Computed values

r2SCAN, from the optical spectrum run on CaAuAl (Pnma) finished: ħω_p (Drude) = 4.03 eV